Simulation summary

Ti2NbGe3 in P-6m2 by PBEsol => K0 143 GPa
Cs2HgIBr3 in Immm by PET-MAD-S 1.6 (machine-learned potential) => K0 12 GPa
BiGaSO6 in P312 by PBEsol => K0 165 GPa
Cu2MnSnSSe3 in Cm by MACE-MPA-0 (machine-learned potential) => K0 53 GPa